Computed values

According to r2SCAN, Y2GaS (space group Cmcm) has a Drude plasma energy ħΩ_p of 3.23 eV, an rms band velocity at the Fermi level of 4.85 ×10⁵ m/s, a product of electrical resistivity ρ and carrier mean free path λ of 23.8 ×10⁻¹⁶ Ω m², a lowest plasma frequency ω_p of 2.63 eV, a maximum Drude plasma frequency of 4.08 eV and a ρλ product along the best axis of 15.4 ×10⁻¹⁶ Ω m².